| Compound | Symmetry | Theory | Remark | Total magnetic moment per atom [μB/atom] |
|---|---|---|---|---|
| monoclinic CrFeSiO5 | C2/c | r²SCAN+U | - | 0.25 |
| hexagonal PbCdLa | P-62m | r²SCAN | - | 0.00 |
| hexagonal PtSrSb | P-6m2 | r²SCAN | - | 0.00 |
| monoclinic ScGeBO5 | C2/c | r²SCAN | - | 0.00 |
| tetragonal Ni2Ta5C3 | I4/mmm | r²SCAN | - | 0.00 |
| orthorhombic BaLiSb | Pnma | r²SCAN | - | 0.00 |
| Li13Pd3 | C2/m | r²SCAN | - | 0.00 |
| NbCrNi2Sn2 | P63/mmc | r²SCAN | - | 0.53 |
| SrMnCl6 | R3 | r²SCAN+U | - | 0.38 |
| rhombohedral LuGdAsS | R3m | r²SCAN | - | 0.00 |
| YAl(BO3)2 | R-3 | r²SCAN | - | 0.00 |
| hexagonal NiLa2Sb2 | P63/mmc | r²SCAN | - | 0.00 |
| triclinic HfHg2I5Cl | P1 | vdW-DF3-opt2 | - | 0.00 |
| AuPH | R-3m | r²SCAN | - | 0.00 |
| orthorhombic PaCsF6 | Cmme | r²SCAN+rVV10 | - | 0.00 |
| TlAgS | Pnma | GGA-PBE | - | 0.00 |
| tetragonal PtSr2O2 | I4/mmm | HSE | - | 0.00 |
| rhombohedral MnNa2Cl6 | R-3 | r²SCAN | - | 0.00 |
| Eu2GaGe3 | P-3m1 | r²SCAN | - | 1.15 |
| tetragonal Ti2CaBaO6 | I4mm | r²SCAN | - | 0.00 |
| orthorhombic Sn2MnF6 | Pnnm | r²SCAN+U | the magnetic order is undecided | 0.00 |
| orthorhombic Tl5Dy3 | Cmcm | GGA-PBE | 4f moments left out | 0.00 |
| monoclinic CaH5B | C2/m | GGA-PBEsol | - | 0.00 |
| monoclinic TaThO4Cl | C2/m | r²SCAN | - | 0.00 |
| cubic PdLuLi2 | F-43m | r²SCAN | - | 0.00 |
| hexagonal BiAg2Ba2Sb | P-6m2 | GGA-PBE | - | 0.00 |
| UO2(OH)2·H2O | Ima2 | r²SCAN+rVV10 | - | 0.00 |
| tetragonal HgK2Se2 | I4/mmm | r²SCAN+rVV10 | - | 0.00 |
| MoMn4B2P | I4/mcm | r²SCAN | - | 1.21 |
| Cs3TiS4 | Pmm2 | GGA-PBEsol | - | 0.00 |
| hexagonal CdSc2C | P63/mmc | r²SCAN | - | 0.18 |
| orthorhombic USi | Imma | r²SCAN | - | 0.00 |